First-principles data

1. AlIn3GaP5 in Pm: r2SCAN+D3(BJ)-ATM (remark: doubtful: it includes the strain energy of another functional's geometry) energy of mixing from In4GaP5 and Al4GaP5 in the R3m structure 6.533 meV/atom
2. CdI2-type hafnium(IV) sulfide: HSE computed band gap 1.61 eV [experimental value: band gap = 1.96 eV (n-type)]